Calculated properties

compound & symmetry & case & observed & theory & result \\
\hline
(100)-oriented rutile-type RuO$_2$ surface & - & 8.9 Å thick layer & - & PBEsol & surface energy 1.65 J/m2 \\
CuAu-ordered Ga$_2$PAs & - & Si$_\text{As}$, 1 in every 8 substituted & undoped GaP0.5As0.5 (alloy, F-43m): band gap 2.05 eV & r²SCAN+SOC & calculated widest gap near the Fermi level 1.360 eV; calculated gap between filled and empty levels 0.000 eV \\
rhombohedral MgSiN$_2$ & R-3m, rhombohedral & Zn$_\text{Mg}$, 1 in every 7 substituted & undoped MgSiN2 (Pna21): band gap 5.6 eV (X-ray emission and absorption) & PBEsol & calculated widest gap near the Fermi level 3.885 eV; calculated gap between filled and empty levels 3.885 eV \\
(110)-oriented tetragonal ScInN$_2$ surface & P4/mmm, tetragonal & 11.4 Å thick layer & - & r2SCAN & ionization energy 3.86 eV \\
α-ZnAl$_2$S$_4$ & - & neutral F$_\text{i}$, calculated in a cell of 28 atoms & undoped ZnAl2S4 (spinel, Fd-3m): band gap 3.42 eV & PBE & calculated widest gap near the Fermi level 2.350 eV; calculated gap between filled and empty levels 0.000 eV \\
monoclinic SnGeSe$_4$ & P2/m, monoclinic & P$_\text{Se}$ (next to 2 Ge and 1 Sn), 1 in every 16 substituted & - & rev-vdW-DF2 & substitution energy 1.32 eV \\
orthorhombic Cd$_3$CoSe$_2$S$_2$ & Amm2, orthorhombic & - & - & RPBE & net moment 0.38 μB/atom \\
monoclinic Ti$_4$Mo$_4$C$_5$ & Cm, monoclinic & Mg$_\text{Ti}$ (site 2 of 3), 1 in every 8 substituted & - & PBE & substitution energy 1.79 eV \\
lautite (CuAsS) & - & (010) facet, 5.6 Å thick layer & - & PBEsol & electron affinity 4.08 eV \\
monoclinic Mg$_5$Zn$_2$O$_7$ & C2/m, monoclinic & neutral Vac$_\text{O}$ (next to 3 Mg and 3 Zn), 56-atom supercell, referenced to the pure elements & - & MACE-MPA-0 (machine-learned potential) & defect formation energy 5.40 eV \\
Rh2O3 & R-3c & (0001) surface, 18.7 Å film & - & PBEsol0 & electron affinity 3.62 eV \\
rhombohedral Ca$_3$As$_2$O$_8$ & R-3m, rhombohedral & - & Ca3As2O8 (amorphous): density 3.62 g/cm³ (298 K) & r2SCAN & density 4.019 g/cm³; mean distance to the nearest neighbour 1.830 Å; lattice constant a 5.492 Å; lattice constant c 18.89 Å; mean distance from As to its 4 nearest neighbours 1.693 Å \\